DFT results

Within DFT-PBEsol, orthorhombic Mo<sub>2</sub>RuCuAl<sub>8</sub> in No. 25 is found to have an enthalpy of formation of -0.11 eV/atom.